DFT results

Q: What does HSE06 give for LiGeBiSe3 (space group Cm)?
A: The energy relative to the P3m1 order with 33% unlike pairs is 8.171 meV/atom.